DFT results

Crystal	Space group	System	Functional	Energy in RPBE above the mixture of its competing phases [meV per atom]
LiMgSbO4	C2/m, No. 12	compare: mixture	RPBE against the same mixture	29